triclinic niobium trisulphide by r²SCAN+rVV10 → mean phonon frequency (Nb) 223 cm-1, mean phonon frequency (S) 282 cm-1
BaGdF5 (space group C2/c) by r²SCAN → mean phonon frequency (Ba) 105 cm-1, mean phonon frequency (Gd) 147 cm-1, mean phonon frequency (F) 258 cm-1
Mo$_{2}$O$_{7}$Zn (space group P2$_{1}$) by r²SCAN → mean phonon frequency (Zn) 176 cm-1, mean phonon frequency (Mo) 292 cm-1, mean phonon frequency (O) 438 cm-1
SrAg5 (space group P6/mmm) by r²SCAN → mean phonon frequency (Sr) 88 cm-1, mean phonon frequency (Ag) 101 cm-1
Mg5Se4S (space group Immm) by r²SCAN → mean phonon frequency (Mg) 205 cm-1, mean phonon frequency (Se) 136 cm-1, mean phonon frequency (S) 207 cm-1
AgInSeTe (space group I2$_{1}$2$_{1}$2$_{1}$) by r²SCAN+rVV10 → mean phonon frequency (Ag) 74 cm-1, mean phonon frequency (In) 118 cm-1, mean phonon frequency (Te) 111 cm-1, mean phonon frequency (Se) 143 cm-1
MnNa$_{5}$O$_{4}$ (space group Pmn2$_{1}$) by r²SCAN+U → mean phonon frequency (Na) 207 cm-1, mean phonon frequency (Mn) 266 cm-1, mean phonon frequency (O) 357 cm-1
PtSe$_{4}$ (space group P2$_{1}$/c) by r²SCAN+rVV10 → mean phonon frequency 151 cm-1, Debye temperature of the mean phonon frequency 290 K, widest phonon gap 7 cm-1, zero point energy 28.1 meV/atom, isochoric specific heat at 298 K 0.232 J/(g K)
CuCr3O8 (space group C2/m) by r²SCAN+U → mean phonon frequency (Cu) 142 cm-1, mean phonon frequency (Cr) 384 cm-1, mean phonon frequency (O) 444 cm-1
BeNa$_{6}$S$_{4}$ (space group P6$_{3}$mc) by r²SCAN → mean phonon frequency (Na) 168 cm-1, mean phonon frequency (Be) 419 cm-1, mean phonon frequency (S) 205 cm-1
H$_{6}$OsSr$_{2}$ (space group Fm$\bar{3}$m) by r²SCAN → mean phonon frequency (Sr) 125 cm-1, mean phonon frequency (Os) 129 cm-1, mean phonon frequency (H) 1077 cm-1
MnO$_{6}$RhTe (space group P$\bar{3}$1c) by r²SCAN+U → mean phonon frequency 375 cm-1, Debye temperature of the mean phonon frequency 720 K, widest phonon gap 54 cm-1, zero point energy 69.8 meV/atom, isochoric specific heat at 298 K 0.440 J/(g K)